Relaxed structures from a DFT study of a Ge vacancy near the interface of HfO2 on Ge(001)

They can include metastable forms and reference structures, such as a clean host or a free molecule. Learned potentials proposed many of the starting structures, and made any amorphous part.

A periodic cell (Ge87H4Hf37O86, charge -4), relaxed in r2SCAN:
214
Lattice="11.3521 0 0 0 11.3521 0 -0.0988 -0.4446 27.7928" pbc="T T T"
Ge 0.302 2.415 0.472
Ge 8.115 5.481 0.531
Ge 5.837 7.916 0.499
Ge 11.082 8.708 0.484
Ge 2.61 0.022 0.615
Ge 5.054 3.197 0.649
Ge 3.243 4.956 0.66
Ge 8.79 11.224 0.694
Ge 9.777 6.982 1.696
Ge 7.043 9.755 1.72
Ge 4.15 1.346 1.945
Ge 4.153 6.865 1.927
Ge 1.401 4.053 1.958
Ge 6.876 4.058 2.033
Ge 1.267 9.869 1.991
Ge 10.05 1.369 2.082
Ge 11.234 5.572 3.181
Ge 5.615 11.195 3.21
Ge 2.734 8.38 3.281
Ge 8.436 8.382 3.261
Ge 8.436 2.716 3.362
Ge 2.719 2.636 3.465
Ge 5.582 5.57 3.459
Ge 11.32 11.232 3.532
Ge 7.008 1.243 4.711
Ge 9.845 4.203 4.728
Ge 1.295 6.955 4.68
Ge 4.18 9.816 4.7
Ge 4.141 4.115 4.809
Ge 7.023 7.027 4.78
Ge 9.808 9.782 4.776
Ge 1.359 1.288 4.939
Ge 5.596 2.686 6.161
Ge 11.239 2.773 6.207
Ge 2.703 5.559 6.15
Ge 8.44 5.61 6.191
Ge 5.587 8.432 6.178
Ge 11.259 8.371 6.152
Ge 2.804 11.196 6.248
Ge 8.396 11.223 6.172
Ge 9.802 1.319 7.584
Ge 1.318 4.181 7.624
Ge 6.992 4.156 7.57
Ge 4.117 6.998 7.553
Ge 9.851 7.014 7.639
Ge 1.316 9.779 7.607
Ge 6.995 9.853 7.623
Ge 4.209 1.307 7.65
Ge 11.229 -0.108 8.986
Ge 2.734 2.735 9.025
Ge 8.415 2.77 9.007
Ge 5.531 5.577 8.971
Ge 11.289 5.616 9.046
Ge 2.723 8.365 9.035
Ge 8.452 8.49 9.043
Ge 5.595 -0.118 9.079
Ge 6.946 7.058 10.333
Ge 1.353 1.236 10.405
Ge 9.857 4.19 10.42
Ge 4.069 9.866 10.437
Ge 7.026 1.356 10.452
Ge 4.12 4.19 10.462
Ge 1.253 7.059 10.539
Ge 9.938 9.818 10.554
Ge 8.402 5.697 11.718
Ge 5.546 2.736 11.844
Ge 11.3 2.705 11.78
Ge 5.471 8.387 11.791
Ge 8.528 0.016 11.894
Ge 2.681 5.612 11.917
Ge 2.399 10.936 11.938
Ge 0.209 8.699 12.136
Ge 3.936 1.235 13.001
Ge 7.163 4.118 13.087
Ge 6.93 9.959 13.069
Ge 9.908 7.035 13.187
Ge 1.189 4.154 13.303
Ge 9.865 1.543 13.428
Ge 3.928 7.166 13.386
Ge 5.75 5.749 14.196
Ge 5.4 -0.067 14.428
Ge 8.199 8.402 14.423
Ge 10.569 5.047 14.482
Ge 2.635 2.584 14.58
O 6.771 7.261 14.663
Ge 2.755 9.247 14.71
Ge 8.754 3.328 14.841
Ge -0.05 0.83 15.432
O 4.392 10.118 15.379
H 6.223 0.715 15.482
O 3.83 3.254 15.641
O 1.698 1.428 15.714
H 11.146 5.461 15.826
O 5.816 5.329 15.969
O 2.974 5.781 16.223
O 8.046 8.845 16.202
O 11.231 10.61 16.183
O 2.628 8.566 16.378
O 10.488 1.947 16.548
O 8.489 5.962 16.664
Hf 6.662 7.176 16.768
O -0.013 7.896 17.05
Hf 4.067 4.504 17.228
O 5.054 8.067 17.322
O 8.089 0.488 17.392
O 5.795 3.071 17.428
Hf 7.45 4.267 17.414
Hf 1.874 6.932 17.419
O 4.401 0.636 17.456
Hf 4.127 9.825 17.546
O 2.188 10.646 17.715
Hf 2.502 1.258 17.946
O 2.422 3.309 17.918
O 0.328 5.638 17.932
Hf 6.306 1.2 18.005
Hf 0.359 9.712 17.958
Hf 8.203 9.884 18.07
Hf 9.894 6.75 18.169
O 5.951 5.606 18.31
O 6.198 10.33 18.274
Hf 9.866 1.594 18.37
O 7.732 7.744 18.485
O 9.988 10.909 18.626
O 8.095 2.724 18.669
O 0.623 1.281 18.785
O 2.935 5.639 18.791
O 8.363 5.244 18.934
O 10.549 3.523 18.998
O 1.875 8.294 18.956
O 9.994 8.635 19.023
Hf 1.075 4.196 19.143
O 4.065 9.893 19.609
O 5.903 1.017 19.938
O 2.957 1.107 19.95
Hf 6.86 6.488 19.881
O 4.328 3.718 20.035
O 0.62 10.267 20.046
O 10.252 6.164 20.101
O 7.947 10.236 20.125
Hf 9.216 4.13 20.43
O 6.069 8.21 20.516
Hf 5.88 10.28 20.604
O 10.145 1.487 20.701
Hf 2.475 9.128 20.717
Hf 9.872 9.988 20.689
O 1.312 2.932 20.795
Hf 3.456 5.419 20.791
Hf 0.928 0.925 20.85
O 1.35 5.42 20.877
Hf 4.504 2.048 21.013
O 7.938 5.548 21.296
O 3.407 7.375 21.264
O 5.432 5.802 21.419
O 8.139 3.112 21.933
O 10.531 4.38 21.933
Hf 10.938 6.63 21.924
O 9.485 8.376 21.86
O 0.858 8.28 22.012
O 4.194 9.577 22.055
O 1.963 10.838 22.066
O 5.388 0.345 22.306
O 10.763 10.963 22.295
Hf 5.171 7.79 22.365
O 8.142 0.316 22.532
Hf 1.046 3.945 22.545
O 3.214 1.778 22.554
O 3.081 4.47 22.584
Hf 9.499 1.687 22.664
O 5.38 3.167 22.684
Hf 6.829 4.554 22.675
O 6.749 9.262 22.742
O 0.339 1.958 23.111
Hf 3.602 -0.134 23.339
O 6.752 6.74 23.344
O 9.546 6.4 23.437
Hf 0.61 9.741 23.403
O 0.801 5.826 23.471
Hf 8.37 8.162 23.648
Hf 6.741 -0.212 23.861
Hf 3.788 3.257 24.035
O 2.462 9.697 24.229
O 4.581 7.491 24.295
O 9.501 3.375 24.412
O 10.349 8.931 24.421
O 1.706 3.644 24.598
O 7.271 4.649 24.625
O 9.621 0.909 24.672
O 4.931 10.457 24.715
O 2.914 1.366 24.937
O 8.033 9.873 24.896
O 6.97 1.519 24.965
O 4.704 4.745 25.018
O 0.403 -0.308 25.1
Hf 0.933 1.667 25.067
Hf 9.256 5.346 25.095
Hf 6.015 6.29 25.268
Hf 1.407 5.689 25.422
O 8.071 7.017 25.485
Hf 3.638 8.821 25.59
Hf 9.814 10.491 25.602
Hf 8.569 2.249 25.792
O 2.195 7.446 25.801
O 10.947 5.681 26.104
O 10.984 2.31 26.619
O 5.221 7.807 26.651
O 8.569 4.08 26.934
O 2.421 4.766 26.912
O 8.636 0.436 27.016
H 5.421 2.354 27.033
H 0.341 7.891 26.986
O 3.286 9.931 27.23
O 1.441 0.813 27.61
O 6.649 6.013 27.599
O 9.89 9.634 27.602

A periodic cell (Ge87H4Hf37O86, charge -4), relaxed in r2SCAN:
214
Lattice="11.3521 0 0 0 11.3521 0 -0.0988 -0.4446 27.7928" pbc="T T T"
Ge 0.35 2.419 0.488
Ge 8.152 5.482 0.532
Ge 5.864 7.908 0.49
Ge 11.102 8.722 0.491
Ge 2.656 0.019 0.604
Ge 3.28 4.966 0.649
Ge 5.096 3.198 0.652
Ge 8.79 11.255 0.708
Ge 9.809 6.983 1.7
Ge 7.07 9.748 1.721
Ge 4.193 1.34 1.943
Ge 4.195 6.858 1.935
Ge 1.449 4.056 1.96
Ge 6.921 4.055 2.04
Ge 1.31 9.868 1.986
Ge 10.09 1.37 2.087
Ge 11.275 5.57 3.182
Ge 5.652 11.187 3.214
Ge 2.773 8.373 3.281
Ge 8.468 8.379 3.264
Ge 8.48 2.71 3.373
Ge 2.764 2.635 3.465
Ge 5.622 5.562 3.466
Ge 0.004 11.224 3.529
Ge 7.055 1.223 4.716
Ge 9.894 4.195 4.732
Ge 1.338 6.947 4.684
Ge 4.221 9.804 4.701
Ge 4.186 4.104 4.817
Ge 7.063 7.017 4.785
Ge 9.85 9.771 4.78
Ge 1.397 1.281 4.933
Ge 5.648 2.67 6.159
Ge 11.283 2.761 6.216
Ge 2.745 5.547 6.158
Ge 8.486 5.599 6.188
Ge 5.626 8.42 6.187
Ge 11.302 8.358 6.156
Ge 2.84 11.182 6.237
Ge 8.435 11.2 6.189
Ge 4.258 1.277 7.628
Ge 9.843 1.303 7.591
Ge 7.05 4.136 7.567
Ge 1.37 4.164 7.637
Ge 4.161 6.982 7.565
Ge 9.899 6.991 7.639
Ge 1.361 9.766 7.605
Ge 7.039 9.817 7.65
Ge 11.277 -0.126 8.983
Ge 2.805 2.704 9.008
Ge 8.452 2.749 9.021
Ge 5.593 5.556 8.968
Ge 2.763 8.355 9.043
Ge 5.621 -0.142 9.082
Ge -0.026 5.594 9.056
Ge 8.504 8.439 9.067
Ge 1.418 1.22 10.381
Ge 4.199 4.158 10.447
Ge 9.909 4.154 10.438
Ge 6.999 7.002 10.375
Ge 7.049 1.325 10.45
Ge 1.29 7.046 10.541
Ge 4.113 9.838 10.464
Ge 9.97 9.807 10.543
Ge 0.002 2.642 11.768
Ge 8.453 5.622 11.783
Ge 5.533 8.36 11.805
Ge 8.575 0.016 11.87
Ge 5.597 2.7 11.883
Ge 2.752 5.574 11.853
Ge 2.433 10.92 11.952
Ge 0.233 8.694 12.136
Ge 3.95 1.225 13.039
Ge 6.997 9.942 13.07
Ge 7.219 4.049 13.214
Ge 1.303 4.122 13.236
Ge 9.918 7.062 13.206
Ge 3.999 7.067 13.34
Ge 10.181 1.204 13.406
Ge 5.787 5.695 14.256
Ge 5.458 -0.072 14.406
Ge 10.782 5.121 14.422
Ge 9.206 3.203 14.529
Ge 8.18 8.37 14.497
Ge 2.651 2.584 14.639
Ge 2.895 9.184 14.584
O 6.752 7.233 14.714
Ge 0.552 -0.014 15.184
O 4.458 10.104 15.354
H 6.249 0.732 15.463
O 1.597 1.543 15.759
O 3.811 3.231 15.754
H 11.226 5.384 15.851
O 5.756 5.319 16.02
O 8.94 2.958 16.335
O 2.933 5.785 16.279
O 2.665 8.555 16.26
O 8.024 8.8 16.264
O 10.77 0.001 16.653
O 8.453 5.932 16.66
Hf 6.601 7.129 16.843
O -0.015 8.115 17.054
O 8 0.45 17.258
Hf 4.042 4.537 17.298
O 4.991 8.058 17.346
O 4.308 0.661 17.411
O 5.886 3.08 17.421
Hf 7.624 4.182 17.426
Hf 1.825 7.041 17.404
Hf 4.042 9.82 17.476
O 2.056 10.674 17.531
Hf 6.23 1.186 17.943
Hf 2.411 1.301 17.877
O 0.262 5.751 17.878
Hf 9.821 1.559 17.988
O 2.294 3.353 17.95
Hf 9.845 6.917 18.117
Hf 0.202 9.932 18.141
Hf 8.119 9.921 18.12
O 6.076 10.317 18.226
O 5.966 5.604 18.371
O 7.713 7.688 18.523
O 0.511 1.172 18.73
O 8.112 2.553 18.832
O 10.541 3.413 18.821
O 2.871 5.712 18.798
O 9.82 8.887 18.823
O 9.668 -0.163 18.989
O 8.476 5.137 18.973
O 1.794 8.39 18.953
Hf 0.966 4.302 19.127
O 3.913 9.897 19.538
O 5.773 1.006 19.867
O 2.865 1.129 19.89
O 4.28 3.738 19.913
Hf 6.906 6.412 19.918
O 10.27 6.599 20.016
O 0.46 10.287 20.14
O 7.702 10.166 20.15
Hf 9.13 3.759 20.404
O 6.024 8.152 20.511
Hf 5.697 10.25 20.501
O 1.287 2.985 20.743
Hf 2.406 9.097 20.748
Hf 0.889 0.971 20.829
Hf 3.43 5.436 20.758
O 10.185 1.727 20.876
Hf 4.434 2.081 20.924
O 1.306 5.502 20.869
Hf 9.562 10.287 20.932
O 7.925 5.298 21.268
O 3.383 7.369 21.281
O 5.413 5.765 21.428
O 10.507 4.449 21.727
Hf 10.903 6.687 21.852
O 9.472 8.518 21.91
O 4.198 9.563 22.008
O 1.976 10.842 22.028
O 8.099 2.958 22.075
O 0.881 8.281 22.076
O 5.428 0.322 22.248
O 10.832 -0.241 22.382
O 8.351 0.07 22.416
Hf 5.183 7.744 22.351
O 3.201 1.751 22.502
Hf 0.99 3.992 22.514
O 3.031 4.438 22.512
O 5.336 3.138 22.597
Hf 6.806 4.484 22.715
Hf 9.553 1.681 22.794
O 6.745 9.173 22.826
O 0.35 2.043 23.165
Hf 3.631 -0.134 23.289
O 6.764 6.668 23.333
O 9.519 6.409 23.386
Hf 0.626 9.782 23.412
O 0.73 5.805 23.479
Hf 8.38 8.166 23.681
Hf 6.764 -0.272 23.769
Hf 3.758 3.242 23.974
O 2.494 9.73 24.215
O 4.603 7.482 24.297
O 9.573 3.372 24.424
O 10.38 8.947 24.449
O 1.738 3.678 24.597
O 9.675 0.916 24.748
O 7.327 4.598 24.669
O 4.984 10.475 24.667
O 7.08 1.506 24.783
O 2.951 1.39 24.904
O 4.759 4.716 24.907
O 8.063 9.898 24.915
O 0.442 -0.293 25.133
Hf 0.968 1.689 25.094
Hf 9.294 5.356 25.061
Hf 6.039 6.266 25.257
Hf 1.406 5.699 25.408
O 8.089 7.006 25.483
Hf 3.656 8.816 25.567
Hf 9.843 10.484 25.639
Hf 8.562 2.273 25.787
O 2.197 7.468 25.756
O 10.956 5.697 26.118
O 11.041 2.343 26.643
O 5.231 7.783 26.643
O 8.611 4.077 26.946
O 2.478 4.826 26.9
O 8.607 0.472 27.035
H 5.475 2.358 27.035
H 0.333 7.917 26.974
O 3.329 9.935 27.21
O 1.495 0.827 27.613
O 6.675 6.001 27.597
O 9.903 9.66 27.629

A periodic cell (Ge87H4Hf37O86, charge -3, net moment 1 μB), relaxed in r2SCAN:
214
Lattice="11.3521 0 0 0 11.3521 0 -0.0988 -0.4446 27.7928" pbc="T T T"
Ge 0.35 2.417 0.491
Ge 8.158 5.482 0.534
Ge 5.867 7.909 0.491
Ge 11.11 8.72 0.492
Ge 2.658 0.017 0.609
Ge 3.284 4.966 0.643
Ge 5.102 3.199 0.652
Ge 8.796 11.252 0.708
Ge 9.815 6.982 1.701
Ge 7.074 9.749 1.721
Ge 4.197 1.341 1.942
Ge 4.195 6.859 1.933
Ge 1.452 4.059 1.956
Ge 6.925 4.056 2.042
Ge 1.314 9.866 1.992
Ge 10.09 1.368 2.089
Ge 11.28 5.57 3.182
Ge 5.656 11.189 3.213
Ge 2.776 8.372 3.285
Ge 8.473 8.38 3.263
Ge 8.483 2.711 3.373
Ge 2.768 2.638 3.461
Ge 5.624 5.565 3.463
Ge 0.007 11.226 3.531
Ge 7.059 1.224 4.716
Ge 9.897 4.197 4.731
Ge 1.342 6.944 4.688
Ge 4.223 9.81 4.701
Ge 4.19 4.107 4.814
Ge 7.065 7.02 4.782
Ge 9.854 9.771 4.779
Ge 1.402 1.285 4.93
Ge 5.652 2.675 6.155
Ge 11.288 2.763 6.213
Ge 2.75 5.545 6.161
Ge 8.487 5.601 6.184
Ge 5.629 8.425 6.182
Ge 11.305 8.358 6.155
Ge 2.845 11.191 6.239
Ge 8.442 11.202 6.187
Ge 4.263 1.293 7.63
Ge 9.851 1.306 7.588
Ge 7.052 4.139 7.564
Ge 1.37 4.163 7.64
Ge 4.164 6.99 7.56
Ge 9.896 6.992 7.634
Ge 1.365 9.771 7.6
Ge 7.043 9.822 7.643
Ge 11.28 -0.128 8.985
Ge 2.808 2.711 9.023
Ge 8.462 2.752 9.015
Ge 5.595 5.563 8.961
Ge 2.765 8.361 9.037
Ge 5.637 -0.125 9.072
Ge -0.03 5.596 9.05
Ge 8.502 8.444 9.062
Ge 1.418 1.215 10.39
Ge 9.913 4.153 10.436
Ge 7.011 6.991 10.371
Ge 4.122 9.858 10.436
Ge 7.064 1.339 10.452
Ge 4.205 4.178 10.453
Ge 1.274 7.061 10.525
Ge 9.971 9.802 10.541
Ge 0.021 2.657 11.774
Ge 2.721 5.594 11.849
Ge 8.458 5.622 11.794
Ge 5.556 8.398 11.779
Ge 8.574 0.002 11.876
Ge 5.604 2.716 11.874
Ge 2.468 10.934 11.951
Ge 0.228 8.692 12.14
Ge 3.963 1.257 13.022
Ge 6.995 9.946 13.094
Ge 7.191 4.072 13.213
Ge 9.916 7.066 13.209
Ge 1.302 4.139 13.257
Ge 4.004 7.122 13.272
Ge 10.151 1.249 13.394
Ge 5.753 5.736 14.277
Ge 5.428 -0.067 14.396
Ge 10.783 5.14 14.441
Ge 8.184 8.369 14.507
Ge 2.664 2.595 14.632
Ge 9.19 3.239 14.556
Ge 2.835 9.177 14.609
O 6.748 7.242 14.72
Ge 0.548 0.033 15.156
O 4.356 10.129 15.301
H 6.213 0.692 15.488
O 1.603 1.53 15.731
O 3.818 3.228 15.754
H 11.225 5.397 15.871
O 5.729 5.333 16.02
O 8.943 2.955 16.344
O 2.925 5.779 16.278
O 2.646 8.544 16.261
O 8.037 8.792 16.268
O 10.803 -0.028 16.623
O 8.445 5.917 16.66
Hf 6.604 7.127 16.855
O -0.019 8.101 17.054
O 8.007 0.449 17.256
Hf 4.035 4.533 17.307
O 4.994 8.08 17.304
O 4.309 0.657 17.41
O 5.885 3.079 17.421
Hf 7.62 4.177 17.444
Hf 1.814 7.024 17.413
Hf 4.041 9.834 17.487
O 2.058 10.673 17.516
Hf 6.234 1.183 17.946
Hf 2.41 1.297 17.9
O 2.288 3.346 17.94
O 0.256 5.738 17.881
Hf 9.821 1.558 18.003
Hf 9.84 6.91 18.127
Hf 0.211 9.914 18.143
Hf 8.122 9.918 18.123
O 6.077 10.319 18.214
O 5.964 5.608 18.37
O 7.711 7.684 18.528
O 0.506 1.173 18.724
O 8.11 2.545 18.834
O 10.531 3.41 18.827
O 2.867 5.706 18.797
O 9.822 8.878 18.828
O 1.792 8.394 18.947
O 9.681 -0.179 18.972
O 8.468 5.134 18.984
Hf 0.961 4.289 19.133
O 3.916 9.89 19.535
O 5.771 1 19.866
O 2.864 1.118 19.893
O 4.274 3.732 19.905
Hf 6.902 6.408 19.931
O 10.27 6.589 20.019
O 7.703 10.171 20.145
O 0.465 10.287 20.138
Hf 9.127 3.758 20.418
O 6.023 8.15 20.512
Hf 5.698 10.247 20.512
O 1.283 2.976 20.742
Hf 0.883 0.964 20.848
Hf 3.428 5.43 20.762
Hf 2.405 9.094 20.754
O 10.174 1.712 20.871
Hf 4.438 2.079 20.929
O 1.305 5.493 20.867
Hf 9.565 10.279 20.932
O 7.921 5.293 21.279
O 3.381 7.364 21.278
O 5.41 5.762 21.429
O 10.505 4.443 21.729
Hf 10.902 6.684 21.857
O 9.471 8.513 21.906
O 4.196 9.56 22.006
O 1.976 10.836 22.032
O 8.097 2.953 22.08
O 0.881 8.276 22.072
O 5.426 0.318 22.247
O 10.835 -0.251 22.38
O 8.353 0.059 22.418
Hf 5.178 7.74 22.357
O 3.199 1.747 22.499
Hf 0.988 3.987 22.515
O 3.029 4.431 22.51
O 5.333 3.13 22.595
Hf 6.801 4.477 22.727
Hf 9.547 1.669 22.797
O 6.742 9.171 22.823
O 0.351 2.03 23.146
Hf 3.63 -0.137 23.295
O 6.762 6.665 23.335
O 9.519 6.408 23.387
Hf 0.629 9.772 23.418
O 0.731 5.802 23.478
Hf 8.378 8.164 23.683
Hf 6.764 -0.275 23.774
Hf 3.751 3.235 23.976
O 2.499 9.718 24.211
O 4.602 7.479 24.3
O 9.588 3.372 24.427
O 10.379 8.94 24.447
O 1.73 3.669 24.593
O 7.334 4.595 24.674
O 4.985 10.477 24.67
O 9.704 0.917 24.752
O 7.11 1.503 24.773
O 2.937 1.381 24.898
O 4.767 4.711 24.891
O 8.065 9.897 24.914
O 0.45 -0.309 25.138
Hf 0.951 1.68 25.086
Hf 9.299 5.356 25.064
Hf 6.042 6.264 25.259
Hf 1.407 5.695 25.408
O 8.089 7.006 25.483
Hf 3.654 8.81 25.574
Hf 9.847 10.477 25.641
Hf 8.584 2.272 25.793
O 2.195 7.465 25.762
O 10.96 5.696 26.122
O 11.036 2.336 26.647
O 5.234 7.78 26.645
O 8.618 4.077 26.949
O 2.493 4.815 26.888
O 8.614 0.465 27.033
H 5.483 2.359 27.037
H 0.344 7.917 26.977
O 3.328 9.932 27.215
O 1.489 0.819 27.622
O 6.681 6.002 27.602
O 9.908 9.655 27.632

A periodic cell (Ge87H4Hf37O86, charge -1, net moment 1 μB), relaxed in r2SCAN:
214
Lattice="11.3521 0 0 0 11.3521 0 -0.0988 -0.4446 27.7928" pbc="T T T"
Ge 0.358 2.429 0.504
Ge 8.175 5.508 0.536
Ge 5.878 7.926 0.496
Ge 11.137 8.742 0.493
Ge 2.66 0.045 0.623
Ge 5.137 3.214 0.636
Ge 3.31 4.983 0.598
Ge 8.82 11.265 0.703
Ge 9.852 6.999 1.702
Ge 7.107 9.761 1.726
Ge 4.234 1.359 1.932
Ge 1.491 4.08 1.938
Ge 4.221 6.859 1.935
Ge 6.959 4.065 2.038
Ge 1.34 9.878 2.005
Ge 10.116 1.373 2.098
Ge 11.33 5.589 3.179
Ge 5.698 11.209 3.212
Ge 2.817 8.384 3.289
Ge 8.52 8.394 3.268
Ge 8.523 2.726 3.378
Ge 2.817 2.665 3.451
Ge 5.669 5.573 3.463
Ge 0.047 11.242 3.544
Ge 7.113 1.234 4.724
Ge 9.958 4.204 4.73
Ge 1.399 6.95 4.698
Ge 4.28 9.818 4.7
Ge 4.251 4.113 4.821
Ge 7.125 7.021 4.782
Ge 9.908 9.777 4.794
Ge 1.464 1.301 4.925
Ge 5.717 2.683 6.169
Ge 0.007 2.775 6.215
Ge 2.826 5.559 6.169
Ge 8.56 5.608 6.191
Ge 0.023 8.37 6.168
Ge 5.698 8.433 6.177
Ge 2.911 11.203 6.237
Ge 8.502 11.21 6.197
Ge 4.346 1.282 7.642
Ge 9.933 1.306 7.587
Ge 7.129 4.149 7.577
Ge 1.463 4.16 7.641
Ge 4.248 7.004 7.569
Ge 9.981 6.992 7.647
Ge 1.45 9.776 7.612
Ge 7.116 9.811 7.65
Ge 0.015 -0.122 8.988
Ge 2.897 2.702 9.031
Ge 8.546 2.745 9.014
Ge 5.686 5.589 8.976
Ge 0.093 5.61 9.052
Ge 2.873 8.38 9.06
Ge 8.592 8.446 9.073
Ge 5.711 11.198 9.091
Ge 1.54 1.18 10.398
Ge 7.154 1.311 10.441
Ge 4.311 4.178 10.443
Ge 10.02 4.161 10.396
Ge 7.106 7.011 10.409
Ge 1.391 7.085 10.546
Ge 10.085 9.784 10.541
Ge 4.198 9.865 10.517
Ge 0.139 2.665 11.722
Ge 5.691 2.685 11.845
Ge 8.608 5.629 11.773
Ge 8.656 -0.05 11.872
Ge 2.803 5.552 11.86
Ge 5.731 8.482 11.864
Ge 2.547 10.954 12.046
Ge 0.355 8.715 12.161
Ge 4.085 1.277 13.065
Ge 7.435 3.924 13.095
Ge 4.371 6.886 13.211
Ge 10.071 7.061 13.199
Ge 10.233 1.27 13.3
Ge 1.402 4.099 13.251
Ge 7.134 9.993 13.262
Ge 6.14 5.525 14.268
Ge 10.919 5.13 14.435
Ge 5.539 0.027 14.496
Ge 9.358 3.203 14.525
Ge 8.372 8.332 14.556
Ge 2.782 2.632 14.669
O 7.028 7.085 14.734
Ge 0.529 0.181 15.128
O 4.466 10.322 15.38
H 6.301 0.948 15.503
Ge 3.791 7.52 15.499
O 1.651 1.584 15.733
O 3.807 3.431 15.818
H -0.003 5.381 15.869
O 6.064 5.155 16.048
O 9.001 2.854 16.289
O 2.605 8.552 16.319
O 3.185 6.054 16.371
O 8.229 8.636 16.361
O 10.805 0.047 16.59
O 5.08 8.103 16.621
O 8.56 5.836 16.837
Hf 6.761 7.013 16.87
O 11.27 8.18 17.087
O 7.978 0.331 17.208
Hf 7.622 4.01 17.337
Hf 3.996 10.007 17.313
O 4.248 0.742 17.445
O 2.006 10.703 17.529
O 5.803 3.097 17.557
Hf 4.085 4.468 17.553
Hf 1.68 7.114 17.567
O 2.222 3.393 17.945
O 0.185 5.782 17.862
Hf 6.243 1.14 17.952
Hf 2.326 1.339 17.957
Hf 9.784 1.551 17.981
Hf 9.825 6.981 18.128
O 6.014 10.262 18.15
Hf 8.086 9.882 18.15
Hf 0.137 10.006 18.175
O 5.566 5.911 18.348
O 7.66 7.627 18.586
O 0.429 1.272 18.724
O 8.033 2.364 18.72
O 10.351 3.498 18.803
O 2.706 5.709 18.809
O 9.68 -0.22 18.923
O 1.598 8.391 19.042
O 9.809 8.861 18.988
Hf 0.834 4.293 19.141
O 7.849 4.845 19.073
O 3.856 9.814 19.441
O 5.69 0.973 19.841
O 4.205 3.791 19.81
O 2.804 1.143 19.916
O 10.021 6.297 19.969
Hf 6.703 6.373 19.966
O 7.635 10.215 20.123
O 0.483 10.403 20.134
Hf 9.015 3.848 20.447
O 5.948 8.171 20.527
Hf 5.599 10.241 20.482
O 1.202 3.03 20.726
Hf 3.302 5.485 20.778
Hf 2.357 9.173 20.773
Hf 0.814 1.013 20.944
O 10.092 1.714 20.869
Hf 4.401 2.114 20.909
O 1.167 5.541 20.853
Hf 9.51 10.273 20.934
O 3.291 7.402 21.294
O 7.84 5.397 21.361
O 5.286 5.78 21.465
O 10.398 4.449 21.781
Hf 10.788 6.687 21.818
O 9.394 8.49 21.861
O 0.777 8.299 22.009
O 4.141 9.604 21.969
O 8.011 2.989 22.061
O 1.92 10.867 22.071
O 5.359 0.358 22.236
O 10.779 -0.28 22.384
O 8.304 0.056 22.394
Hf 5.104 7.777 22.389
O 3.136 1.786 22.45
O 5.254 3.156 22.544
Hf 0.881 4.021 22.527
O 2.929 4.454 22.478
Hf 9.446 1.681 22.787
Hf 6.718 4.513 22.769
O 6.676 9.194 22.83
O 0.306 2.018 23.059
Hf 3.577 -0.09 23.32
O 6.693 6.701 23.349
O 9.481 6.446 23.391
Hf 0.593 9.746 23.427
O 0.656 5.847 23.462
Hf 8.323 8.185 23.683
Hf 6.715 -0.252 23.758
Hf 3.663 3.255 23.938
O 2.491 9.687 24.171
O 4.543 7.495 24.317
O 9.614 3.414 24.426
O 10.329 8.941 24.432
O 1.639 3.678 24.564
O 7.245 1.526 24.68
O 7.325 4.628 24.686
O 4.946 10.534 24.672
O 9.818 0.967 24.753
O 2.843 1.388 24.839
O 4.769 4.721 24.77
O 8.043 9.944 24.888
Hf 0.826 1.666 25.045
Hf 9.274 5.392 25.071
O 0.456 -0.351 25.15
Hf 6.01 6.286 25.271
Hf 1.367 5.719 25.399
O 8.047 7.047 25.471
Hf 3.605 8.823 25.595
Hf 9.831 10.486 25.634
Hf 8.653 2.299 25.812
O 2.137 7.491 25.765
O 10.937 5.724 26.135
O 11.003 2.341 26.663
O 5.201 7.787 26.655
O 2.538 4.839 26.827
O 8.626 4.108 26.938
O 8.627 0.474 27.016
H 5.532 2.373 27.023
H 0.382 7.946 26.982
O 3.304 9.963 27.209
O 1.481 0.83 27.63
O 6.693 6.023 27.597
O 9.924 9.667 27.617
